Computed values

- Ba3S4I2 (C2/c), (001) surface, ending in half a plane of S over I, S, 3 Ba, S, I and 2 S, from the bulk band edges: HSE06 ionization potential (IP) 6.4 eV
- barium manganese sulfide (Ba<sub>2</sub>MnS<sub>3</sub>) (Pnma, #62), (001)-oriented surface, terminated by Mn over S, from the bulk band edges: r²SCAN+rVV10 ionization potential (IP) 5.0 eV
- lanthanum yttrium oxide (LaY<sub>7</sub>O<sub>12</sub>) (I2<sub>1</sub>2<sub>1</sub>2<sub>1</sub>, #24), (011)-oriented surface, terminated by YO<sub>3</sub> over 2 Y, from the bulk band edges: r²SCAN ionization potential (IP) 5.0 eV
- magnesium vanadium oxide (MgVO<sub>3</sub>) (Cmcm, #63), (010)-oriented surface, terminated by O over MgV, from the bulk band edges: r²SCAN ionization potential (IP) 5.6 eV
- monoclinic strontium carbide, (11-1)-oriented surface, terminated by Sr over C, from the bulk band edges: HSE06 ionization potential (IP) 4.5 eV
- Ag<sub>2</sub>ZnSiO<sub>4</sub> (I-4, #82), (100)-oriented surface, terminated by O over O and Ag<sub>2</sub>ZnSi, from the bulk band edges: HSE06 ionization potential (IP) 7.5 eV
- cubic hafnium pyrophosphate (Pa-3, #205), (100)-oriented surface, terminated by O over P, from the bulk band edges: r²SCAN ionization potential (IP) 10.0 eV
- Heusler Fe<sub>2</sub>CrSi, (100)-oriented surface, terminated by 2 Fe over CrSi, from the bulk band edges: r²SCAN ionization potential (IP) 4.4 eV
- FeSi-type RuGe, (111)-oriented surface, terminated by Ru over 3 Ge, from the bulk band edges: r²SCAN ionization potential (IP) 4.6 eV
- SrFe<sub>3</sub>(P<sub>2</sub>O<sub>7</sub>)<sub>2</sub> (P2<sub>1</sub>/c, #14), (010)-oriented surface, terminated by O (out of FeO<sub>2</sub>) over O, P, O, FeO (out of FeO<sub>2</sub>) and O, from the bulk band edges: HSE06 ionization potential (IP) 7.5 eV
- TlPrMo2O8 (P4/nnc), (112) surface, ending in O over O and O, from the bulk band edges: HSE06 (remark: 4f levels left out) ionization potential (IP) 7.7 eV
- C<sub>20</sub>H<sub>32</sub>CdN<sub>4</sub>O<sub>6</sub>S<sub>2</sub> (P-1, #2), (101)-oriented surface, terminated by O (out of OH<sub>2</sub>S) over H, H (out of CH<sub>3</sub>), CH<sub>2</sub> (out of CH<sub>3</sub>), H<sub>2</sub>S (out of OH<sub>2</sub>S) and N, from the bulk band edges: HSE06 ionization potential (IP) 6.9 eV
- copper vanadium oxide (CuV<sub>3</sub>O<sub>8</sub>) (P-1, #2), (010)-oriented surface, terminated by VO over O, from the bulk band edges: r²SCAN ionization potential (IP) 6.3 eV
- strontium tin sulfide (SrSnS<sub>2</sub>) (P2<sub>1</sub>/c, #14), (100)-oriented surface, terminated by S over Sn and S, from the bulk band edges: HSE06 ionization potential (IP) 5.7 eV
- Cu2O(SO4) (C2/m), (10-1) surface, ending in O over O and Cu, from the bulk band edges: HSE06 ionization potential (IP) 8.5 eV
- Ag<sub>2</sub>HgGeTe<sub>3</sub>S (Cm, #8), (110)-oriented surface, terminated by a half-occupied layer of Te over Ag, from the bulk band edges: r²SCAN+rVV10 ionization potential (IP) 5.5 eV
- rubidium zinc sulfide (Rb<sub>2</sub>Zn<sub>3</sub>S<sub>4</sub>) (Ibam, #72), (010)-oriented surface, terminated by Zn over 2 S, from the bulk band edges: r²SCAN ionization potential (IP) 5.4 eV
- IrP<sub>3</sub>O<sub>9</sub> (P-1, #2), (001)-oriented surface, terminated by a half-occupied layer of Ir over O, from the bulk band edges: HSE06 ionization potential (IP) 6.8 eV
- zinc manganese oxide (Zn<sub>3</sub>Mn<sub>3</sub>O<sub>8</sub>) (C2/m, #12), (001)-oriented surface, terminated by Zn over O, from the bulk band edges: HSE06 ionization potential (IP) 6.5 eV
- CoSi<sub>3</sub>P<sub>3</sub> (P2<sub>1</sub>, #4), (102)-oriented surface, terminated by Si over P, from the bulk band edges: r²SCAN ionization potential (IP) 5.9 eV
- KNiGa2(PO4)3·2H2O (C2/c), (20-1) surface, ending in O over O, O and O, from the bulk band edges: r²SCAN+U ionization potential (IP) 7.9 eV
- CsSbClF<sub>3</sub> (I-42m, #121), (112)-oriented surface, terminated by a half-occupied layer of Cl over Cs, from the bulk band edges: HSE06 ionization potential (IP) 6.4 eV
- copper gallium aluminum selenide (Cu<sub>4</sub>Ga<sub>3</sub>AlSe<sub>8</sub>) (P1, #1), (10-1)-oriented surface, terminated by Cu<sub>2</sub>Ga<sub>2</sub>Se<sub>4</sub> over Cu<sub>2</sub>GaAlSe<sub>4</sub>, from the bulk band edges: r²SCAN ionization potential (IP) 5.1 eV
- natisite-type Na<sub>2</sub>TiGeO<sub>5</sub>, (001)-oriented surface, terminated by a half-occupied layer of Na over O, from the bulk band edges: r²SCAN ionization potential (IP) 3.6 eV
- BaBiBS<sub>4</sub> (C2/m, #12), (001)-oriented surface, terminated by 2 S over B, from the bulk band edges: HSE06 ionization potential (IP) 6.4 eV
- ordered Ca<sub>2</sub>Ge<sub>0.5</sub>Si<sub>0.5</sub> (R-3m, #166), (01-15)-oriented surface, terminated by Ca over Si, from the bulk band edges: HSE06 ionization potential (IP) 3.7 eV
- In3AlSb4 (I-42m), (101) surface, ending in half a plane of In over Sb, from the bulk band edges: HSE06 ionization potential (IP) 4.8 eV
- BaBiO2Cl (Cmcm), (130) surface, ending in BiO2Cl over Ba, from the bulk band edges: HSE06 ionization potential (IP) 5.6 eV
- TaNS (R-3m, #166), (0001)-oriented surface, terminated by S over Ta, from the bulk band edges: HSE06 ionization potential (IP) 6.9 eV
- BiB<sub>2</sub>O<sub>4</sub>F (P3<sub>2</sub>, #145), (0001)-oriented surface, terminated by O over 2 O, from the bulk band edges: HSE06 ionization potential (IP) 7.3 eV
- lanthanum bismuth selenide (La<sub>3</sub>BiSe<sub>6</sub>) (Cmc2<sub>1</sub>, #36), (110)-oriented surface, terminated by Se over La, from the bulk band edges: r²SCAN+rVV10 ionization potential (IP) 5.4 eV
- C36H34N2NiO6 (P-1), (01-1) surface, ending in H over H (out of C2OH), H, CH, H, H (out of CH2), C2H (out of C3H2), C (out of CN), N (out of CN), CH (out of C3H2), CH (out of CH2), H, C, C2O (out of C2OH) and 3 H, from the bulk band edges: HSE06 ionization potential (IP) 5.1 eV